Computed values

* Ni2Al3 (P-3m1), point defect Li(Al), most favorable crystallographically distinct site, rich conditions limited only by the pure elements or spontaneous vacancies, no other intermetallics or compounds included: optB86b-vdW on r²SCAN geometries (remark: not checked against measurements) solution energy (Ni-rich, Li from bulk Li) 0.26 eV, solution energy (Al-rich, Li from bulk Li) 1.29 eV
* proton dissociation step [Mn(C2H7NO)(H2O)4]^2+ <=> [Mn(C2H7NO)(OH)(H2O)3]^+ + H^+ in water, ligand, in any protonation state: ethanolamine: LC-ωPBE-D3(BJ)/SMD//B3LYP-D4 with no outer waters and a literature proton hydration energy (remark: the same calculation in ωB97M-V/SMD missed its lab check; the method's mean absolute error on like measurements is 4.1 log units) pKa at 25 °C 12.2
* P42/nmc tetragonal ZrO2, Ga on 6.25% of cation sites, compensating O vacancies on 1.56% of O sites, polar-phase (001) in-plane lattice, ε∥ = 0%, this phase in its lowest-energy epitaxial orientation, single quasirandom Zr30Ga2O63 supercell: DFT (PBEsol) (remark: the same calculation in r2SCAN+rVV10 missed its lab check) energy relative to the polar Pca21 film 1.5 meV per formula unit
* monoclinic zirconium(IV) oxide, N(O)–La(Zr) complex, charge -1, spin 1/2, on the O site with 4 Zr at a mean 2.21 Å, about C1 symmetry, nucleus: Zr with 6 O at 2.06 to 2.26 Å and 1 N at 2.28 Å, 2.28 Å from the atom with the most spin: r²SCAN on HSE06 geometries (remark: this charge is never the stable one; the isotropic part lacks core polarization; in a test radical the isotropic part was over 25% off the all-electron value) axial ⁹¹Zr hyperfine coupling b (A∥ = a + 2b) 0.83 MHz
* zirconium at the coincidence-lattice interface of aluminum (111) with the titanium-terminated (111) face of TiN, substitution at the most compressed Al site, coverage one solute per 0.90 nm², 13 and 12 surface cells matched, relative rotation 16.1°, TiN strained -1.7% and -1.7%: r2SCAN meta-GGA (remark: not checked against measurements; an idealized interface, with no sites tried inside the TiN; may depend on the cell's size) segregation energy from a substitutional site in bulk Al (negative if bound) -0.12 eV
* galena (lead monosulfide) (Fm-3m), point defect Mo(Pb), growth conditions chosen to minimise the dopant's formation energy, chemical potentials of -0.3 eV (Mo) and 0 eV (Pb) referenced to the elements: r²SCAN+rVV10 with HSE06 band edges (remark: not checked against measurements) formation energy with Fermi level at valence band top (charge +4) 0.64 eV, formation energy with Fermi level at valence band top (charge +3) 0.70 eV, formation energy with Fermi level at valence band top (charge +2) 0.79 eV, formation energy with Fermi level at valence band top (charge +1) 0.90 eV, formation energy with Fermi level in mid gap 1.31 eV
* atomic Si adsorbed on Ir(100): RPBE//rev-vdW-DF2 (remark: the same calculation in rev-vdW-DF2 missed its lab check) formation energy (against SiH4(g) and H2(g)) -2.11 eV
* F at an interstitial site in amorphous In-Ga-Zn oxide (In:Ga:Zn = 2:2:1 at. ratio), site where it relaxes to a fluoride ion in the -1 charge state, d(F–In) = 2.19, 2.23, 2.46 Å, EF = EC, μ_F = ½E(F2): HSE06 hybrid DFT (remark: a learned potential made the glass; not checked against measurements; one site in one model) formation energy (charge -1) -3.15 eV
* W(OH)2F4···H2O precursor complex on the gas-phase protolysis pathway to W(OH)3F3 + HF, spin multiplicity 1: PW6B95-D3(BJ)//ωB97X-D3(BJ) (remark: not checked against measurements) enthalpy at 298 K relative to the separated reactants -42.4 kJ/mol
* N-site-doped AlN (P63mc, [Se]/([Se]+[N]) = 6.25%, N_Se = 3.0×10²¹ cm⁻³), periodic charge-neutral doping, pristine r2SCAN lattice constants, SOC not included: HSE06 on r²SCAN geometries (remark: not checked against measurements; the structure may be peculiar to so small a cell; the conduction band edge is ill-defined) shift on doping of the lowest level into which the conduction band edge splits (minority spin) -0.608 eV, spectral weight of the lowest level into which the conduction band edge splits (minority spin) 46 %, shift on doping of the second-lowest level into which the conduction band edge splits (minority spin) 0.569 eV, spectral weight of the second-lowest level into which the conduction band edge splits (minority spin) 40 %
* gallium vacancy in the vicinity of the interface between a pseudomorphic Al0.25Ga0.75N layer and GaN(0001), Ga-polar (0001) GaN/Al0.25Ga0.75N interface 1, 4.2 Å into the Al0.25Ga0.75N, site with 4 N bonds: HSE06 hybrid DFT (remark: one site in one model; the defect moves or rebonds away from this site; not converged with the cell's size; this method missed its lab check) transition level above valence band of GaN (+4/+3) 0.07 eV, transition level below conduction band of GaN (+4/+3) 3.14 eV, transition level above valence band of Al0.25Ga0.75N (+4/+3) 0.25 eV, transition level below conduction band of Al0.25Ga0.75N (+4/+3) 3.46 eV, transition level above valence band of GaN (+3/0) 0.81 eV, transition level below conduction band of GaN (+3/0) 2.40 eV
* amorphous InZnO_x (In/Zn = 5/1), O atom (bonded to 3 In and 1 Zn; 2.40 Å from the defect) at interstitial H (charge +1; as a hydroxyl; nearest metals Zn at 2.3 Å, Zn at 2.3 Å, In at 2.5 Å, In at 2.6 Å and In at 2.7 Å): r2SCAN meta-GGA (remark: such values missed their lab check; a learned potential made the glass) quadrupole coupling C_Q of ¹⁷O 1.05 MHz, field-gradient asymmetry η 0.88
* amorphous GaZnO_x (Ga/Zn = 1/2), O vacancy holding one H (charge 0; as H on metal; the missing O was bonded to 1 Ga and 2 Zn; nearest metals Zn at 1.2 Å, Ga at 1.7 Å, Zn at 2.5 Å, Zn at 3.3 Å and Ga at 3.4 Å): LAK on r²SCAN geometries (remark: not checked against measurements; a learned potential made the glass; it may ionize in a larger cell; this form is never the stable one in HSE06) standard deviation of the whole ESR pattern from In, Ga and H hyperfine splittings 78.5 mT, standard deviation of the whole ESR pattern from In, Ga and H hyperfine splittings (without the nucleus that adds most) 3.7 mT, participation ratio of the spin (as a share of a cell of about 160 atoms) 0.045
* wurtzite GaN (P63mc), Al on Ga's site next to Be on Ga's site, charge 0, spin 1/2, about Cs symmetry, nucleus: Be with 3 N at 1.71 Å, part of the defect, 2.68 Å from the atom with the most spin: DD-PBE0 on HSE06 geometries isotropic ⁹Be hyperfine coupling a 0.95 MHz, axial ⁹Be hyperfine coupling b (A∥ = a + 2b) -0.51 MHz, quadrupole coupling eQVzz/h of ⁹Be 2.08 MHz, net spin on the atom (in its Voronoi cell) 0.005 electrons
* unmodified rhodium (111), ordered monolayer of the phosphonic acid C6H7O3P (R-PO(OH)2 → RPO3H* + ½ H2, R = phenyl): optB88-vdW on rev-vdW-DF2 geometries (remark: not checked against measurements; a small difference, which magnifies errors) reaction energy per added molecule (on going from 3.22 to 4.02 per nm², negative if favourable) -2.7 eV, reaction energy per added molecule (on going from 4.02 to 4.60 per nm², negative if favourable) -1.1 eV
* amorphous indium gallium zinc oxide with an atomic ratio of In:Ga:Zn = 2:1:3, O atom (neighbours Zn at 1.95 Å (which has 2 O), Zn at 2.06 Å (4 O), In at 2.23 Å (6 O), In at 2.28 Å (6 O); 3.77 Å from the defect) at an O vacancy holding one H (charge 0; as H on metal; the missing O was bonded to 1 In and 2 Zn; nearest metals Zn at 1.9 Å, In at 2.2 Å, Zn at 2.2 Å, In at 2.8 Å and Zn at 3.1 Å): r2SCAN meta-GGA (remark: not checked against measurements; a learned potential made the glass; it may ionize in a larger cell; this form is never the stable one in HSE06) isotropic ¹⁷O hyperfine coupling -66.6 MHz, principal ¹⁷O hyperfine value (smallest in size) -57.2 MHz, principal ¹⁷O hyperfine value (middle in size) -57.4 MHz, principal ¹⁷O hyperfine value (largest in size) -85.3 MHz